First-principles data

Formula  Symmetry  Case  observed  Method  Remark  Result
BiSnCs  No. 186  (11-20) face, film thickness 9.2 Å  -  r2SCAN meta-GGA  -  mean distance to the nearest neighbour 3.249 Å; distance between the film's outermost nuclei 8.217 Å; shortest distance between two atoms 2.819 Å
ordered CsKSn0.5Ge0.5F6  No. 5  -  -  MS-B86bl  -  mean electron mass 0.89 m_e
ErTlSe2  R-3m  (11-20) surface, 4.1 Å film  -  EV93  -  net moment 0.7 μB/atom
CaAg2Se2  P-3m1  Sr substituting for Ca, 1 in 6  -  HSE06 hybrid DFT  -  calculated widest gap near the Fermi level 1.521 eV; calculated gap between filled and empty levels 1.521 eV
SbSeO  No. 5  -  -  rVV10  -  hole mass (harmonic mean over directions) 0.659 m_e; shear modulus (Hill average) 13.87 GPa; Young's modulus (Hill average) 34.91 GPa; Poisson's ratio (Hill average) 0.258
HgS  P42/mnm  (100) surface, 14.3 Å film  HgS (phase not stated): ionisation energy 5.9 eV (photoelectric threshold)  HSE06 hybrid DFT  -  ionization energy 6.1 eV
TaLu2YO7  No. 63  V(Y) (q = 0), 44-atom host supercell, chemical potentials taken from the elemental phases  -  r2SCAN meta-GGA  -  defect formation energy 14.5 eV
Ta2Cr2C3  No. 12  (001) face, film thickness 9.7 Å  -  r2SCAN meta-GGA  doubtful  work function 4.1 eV
TlLi2Cl3  No. 71  (010) face, film thickness 10.2 Å  -  HISS  -  electron affinity 2.4 eV
Na2CrO4 (sodium chromate)  No. 121  (100) face, film thickness 13.8 Å  -  WC  doubtful: it includes the strain energy of another functional's geometry  surface energy 0.3 J/m2
Eu2O2S  No. 164  (10-11) face, film thickness 11.9 Å  -  HSE06 hybrid DFT  doubtful  electron affinity 1.6 eV
VNCl4  No. 2  v(N) (q = 0), 36-site supercell  -  r²SCAN+D3(BJ)  -  mean outward shift of the defect site's first shell of neighbours -0.539 Å; largest shift of a host atom 0.979 Å